Simulation summary

Crystal  Theory  Sn-F distance (new bond, first product) [Å]  Mayer's bond order for the new tin-fluorine bond in the first-listed product  Hirshfeld charge of Sn in the first product [e]  Length of the new hydrogen–chlorine bond in the second reaction product [Å]  Mayer bond order between the newly bonded H and Cl atoms in the second product
the gas-phase protolysis SnClF + HF → SnF2 + HCl  ωB97X-D3(BJ)  1.93  0.84  0.65  1.28  0.99